First-principles data

Within r2SCAN ΔSCF on r2SCAN+rVV10 geometries, a C atom (in C2H5O; bonded to 2 H, O and C) of reacted EtOH (split into C2H5O (on Al) and H (on N)) on bare AlN (101̄0) substrate (coverage 1.08 per nm²) (remark: its lab check passed, but had no case like this; other products may be lower) is found to have a C 1s binding energy (referenced to the vacuum level of the adsorbate-free surface, calibrated to one measured line) of 290.89 eV.
Within HSE06 ΔSCF on r2SCAN+rVV10 geometries, a C atom (bonded to 3 H and In; C-In 2.18 Å; one of 2 alike) of intact adsorbed InMe3 on amorphous SiO2 with 4.1 OH per nm² (coverage 0.69 per nm²) (remark: its lab check passed, but had no case like this; one small patch, and a learned potential made the glass; the surface is metastable, as it has a lower form) is found to have a C 1s binding energy (referenced to the vacuum level of the adsorbate-free surface, calibrated to one measured line) of 289.04 eV.
Within r2SCAN ΔSCF on r2SCAN+rVV10 geometries, a C atom (in CH3AlCl; bonded to 3 H and Al, and to Ir of the surface) of reacted AlMe2Cl (split into CH3AlCl (on Ir and O) and CH3 (on O)) on (2×2)-O_fcc/Ir(111) at θ_O = 0.25 (coverage 0.98 per nm²) (remark: its lab check passed, but had no case like this; other products may be lower) is found to have a C 1s binding energy (referenced to the Fermi level, calibrated to one measured line) of 283.53 eV.
A C atom (in C3H8N; bonded to 2 H, N and C) of the adsorbed product of the step Si-H* + Hf(NEtMe)4 → Si-NEtMe* + HfH(NEtMe)3 on H-terminated Si(100)-(2×1) (one H per dimer atom) (coverage 0.85 per nm²) was studied in r2SCAN ΔSCF on r2SCAN+rVV10 geometries (remark: the product may have lower forms), where its C 1s binding energy (referenced to the vacuum level of the adsorbate-free surface, calibrated to one measured line) equals 290.15 eV.
A C atom (in C5H5; bonded to H and 2 C, and to Cu of the surface; one of 4 alike) of reacted MgCp2 (split into C5H5Mg (on Cu) and C5H5 (on Cu)) on clean (111) surface of copper (coverage 1.14 per nm²) was studied in r2SCAN ΔSCF on r2SCAN+rVV10 geometries (remark: its lab check passed, but had no case like this; other products may be lower), where its C 1s binding energy (referenced to the Fermi level, calibrated to one measured line) equals 284.07 eV.
Within RPBE ΔSCF on r2SCAN+rVV10 geometries, a C atom (in C2H5; bonded to 2 H and C, and to Al and 2 Ni of the surface) of reacted GaEt3 (split into C4H10Ga (on Al and Ni) and C2H5 (on Al and Ni)) on bare NiAl (110) substrate (coverage 1.08 per nm²) (remark: its lab check passed, but had no case like this; other products may be lower) is found to have a C 1s binding energy (referenced to the Fermi level, calibrated to one measured line) of 283.96 eV.
A C atom (bonded to 3 H and N; one of 6 alike) of intact adsorbed SiH(NMe2)3 on Ru(0001), with a quarter layer of O in hcp hollows (2×2) (coverage 0.99 per nm²) was studied in RPBE ΔSCF on r2SCAN+rVV10 geometries (remark: its lab check passed, but had no case like this; at best metastable, as a reacted form is lower; the hole is probably overscreened in this small cell), where its C 1s binding energy (referenced to the Fermi level, calibrated to one measured line) equals 286.22 eV.
Within HSE06 ΔSCF on r2SCAN+rVV10 geometries, a C atom (bonded to H and 2 C) of gaseous 4-methylamino-3-penten-2-one (Hacnac) (isolated molecule) is found to have a C 1s BE (vs. E_vac, one-point calibration to experiment) of 289.33 eV and an EB(C 1s) − EB(C 1s of C bonded to 4 H in gas-phase CH₄) of -1.51 eV.
Within HSE06 ΔSCF on r2SCAN+rVV10 geometries, a C atom (in C2H6N; bonded to 3 H and N; C-N 1.48 Å) of the adsorbed product of the step SiMe3(NMe2) → SiMe3* + NMe2* on clean (1̄11) face of HfO₂ in the monoclinic phase (coverage 0.76 per nm²) (remark: its lab check passed, but had no case like this; the product may have lower forms) is found to have a C 1s binding energy (referenced to the vacuum level of the adsorbate-free surface, calibrated to one measured line) of 290.76 eV.
Within r2SCAN ΔSCF on r2SCAN+rVV10 geometries, a C atom (bonded to 3 H and Si; one of 3 alike) of intact adsorbed SiMe3Cl on clean (110) surface of molybdenum (coverage 0.89 per nm²) (remark: its lab check passed, but had no case like this; at best metastable, as a reacted form is lower) is found to have a C 1s binding energy (referenced to the Fermi level, calibrated to one measured line) of 284.46 eV.
A C atom (in C2H5; bonded to 3 H and C, and to Co of the surface) of reacted EtI (split into C2H5 (on Co) and I (on Co)) on clean (0001) surface of cobalt (coverage 1.19 per nm²) was studied in PBEsol ΔSCF on r2SCAN+rVV10 geometries (remark: its lab check passed, but had no case like this; other products may be lower), where its C 1s binding energy (referenced to the Fermi level, calibrated to one measured line) equals 284.68 eV.
Within RPBE ΔSCF on r2SCAN+rVV10 geometries, a C atom (bonded to 2 C and O, and to Ru of the surface; one of 2 alike) of intact adsorbed acetylacetone (enol) on bare RuAl (110) substrate (coverage 1.00 per nm²) (remark: its lab check passed, but had no case like this) is found to have a C 1s binding energy (referenced to the Fermi level, calibrated to one measured line) of 285.86 eV.
Within r2SCAN ΔSCF on r2SCAN+rVV10 geometries, a C atom (bonded to H and 2 C, and to Si of the surface; one of 3 alike) of intact adsorbed aniline on bare NiSi(010), in the setting Pnma, whose b is the shortest axis (coverage 0.89 per nm²) (remark: its lab check passed, but had no case like this; the thin slab distorts; the surface is metastable, as it has a lower form) is found to have a C 1s binding energy (referenced to the Fermi level, calibrated to one measured line) of 284.81 eV.
A C atom (bonded to H, C, Si and Cu) of gaseous (hexafluoroacetylacetonato)(vinyltrimethylsilane)copper (Cu(hfac)(vtms)) (isolated molecule) was studied in HSE06 ΔSCF on r2SCAN+rVV10 geometries (remark: its lab check passed, but lacked some of these elements), where its C 1s BE (vs. E_vac, one-point calibration to experiment) equals 290.30 eV and its EB(C 1s) − EB(C 1s of C bonded to 4 H in gas-phase CH₄) equals -0.54 eV.
Within PBEsol ΔSCF on r2SCAN+rVV10 geometries, a C atom (bonded to O and 3 C; one of 4 alike) of gaseous tetrakis(tert-butoxo)zirconium (Zr(OtBu)4) (isolated molecule) (remark: its lab check passed, but lacked some of these elements) is found to have a C 1s BE (vs. E_vac, one-point calibration to experiment) of 291.79 eV and an EB(C 1s) − EB(C 1s of C bonded to 4 H in gas-phase CH₄) of 0.95 eV.
Within r2SCAN ΔSCF on r2SCAN+rVV10 geometries, a C atom (bonded to 2 F and C, and to Al of the surface) of intact adsorbed hexafluorobutadiene on bare alpha-Al₂O₃ (0001) (coverage 0.73 per nm²) (remark: its lab check passed, but had no case like this) is found to have a C 1s binding energy (referenced to the vacuum level of the adsorbate-free surface, calibrated to one measured line) of 293.01 eV.
A C atom (bonded to 3 H and C) of intact adsorbed acetic acid on clean (1̄11) face of ZrO₂ in the monoclinic phase (coverage 0.75 per nm²) was studied in r2SCAN ΔSCF on r2SCAN+rVV10 geometries (remark: its lab check passed, but had no case like this; at best metastable, as a reacted form is lower), where its C 1s binding energy (referenced to the vacuum level of the adsorbate-free surface, calibrated to one measured line) equals 290.24 eV.
A C atom (in C8H23N4Ti; bonded to 3 H and N; one of 6 alike) of reacted Ti(NMe2)4 (split into C8H23N4Ti (on W) and H (on W)) on clean (110) surface of tungsten (coverage 0.88 per nm²) was studied in RPBE ΔSCF on r2SCAN+rVV10 geometries (remark: its lab check passed, but had no case like this; other products may be lower; the hole is probably overscreened in this small cell; a charge-transfer final state, so the main line may lie higher), where its C 1s binding energy (referenced to the Fermi level, calibrated to one measured line) equals 286.38 eV.